Within DFT-HSE06, La4PSe3 in I4/mmm is found to have a V/N of 28 Å³/atom.